Simulation summary

According to PET-MAD-S 1.6 (machine-learned potential), Nb4Te5S3 in Cm, monoclinic (remark: doubtful: it includes the strain energy of another functional's geometry) has a mixing energy relative to NbTe2 and NbS2 in the P-3m1 structure of 4.690 meV atom⁻¹.